DFT results

Q: What does transition-state theory on optB88-vdW//r2SCAN+rVV10 give for the reaction AlEt3 → AlEt2* + Et* (AlEt3 = triethylaluminium) at a full inhibitor layer of butanethiol (bound by BuSH → C4H9S* + ½ H2; 5.9 per nm²), less one molecule per cell, on clean Mo(110) (10 Pa gas pressure, 1.54 nm² cell) (remark: not checked against measurements; from a constrained structure, not a true saddle; the inhibitors move aside, over an unknown barrier; the top may be a constrained point on the way into the layer; with estimated vibrations)?
A: The log10 of the net turnover frequency in s⁻¹ at 150 °C, neglecting competing reactions is -38.1, the log10 of the net turnover frequency in s⁻¹ at 250 °C, neglecting competing reactions is -31.2 and the log10 of the net turnover frequency in s⁻¹ at 350 °C, neglecting competing reactions is -26.6.